crystal & case & functional & remark & result \\
\hline
Si(100)-(2×1), with one NH2 and one H on each dimer, and every NH2 on the same side of the row & surface N atom (bonded to 2 H and Si, and to Cl of the adsorbate; donating an H bond to N; level with the adsorbate-free surface's top heavy atom) beside intact adsorbed ClF3, coverage 0.85 per nm² & r2SCAN on r2SCAN+rVV10 geometries & at best metastable, as a reacted form is lower & Q$_{Bader}$ of N (ground state) -1.36 e; Bader charge on core-ionised N, counting the hole's positive charge -1.34 e \\
gallium mononitride & zinc–indium defect pair (Zn$_{Ga}$–In$_{Ga}$), in the q = -1 charge state & r²SCAN & - & Q_N (Bader, single atom at r = 3.4 Å from the defect centre) -1.61 e; average net Bader charge of 2 gallium atoms at a distance of 3.5 Å from the defect centre 1.61 e; Q_Ga (Bader, single atom at r = 4.0 Å from the defect centre) 1.62 e; average net Bader charge of 2 gallium atoms at a distance of 4.2 Å from the defect centre 1.61 e; Q_Ga (Bader, single atom at r = 4.5 Å from the defect centre) 1.61 e; Q_Ga (Bader, single atom at r = 4.6 Å from the defect centre) 1.61 e \\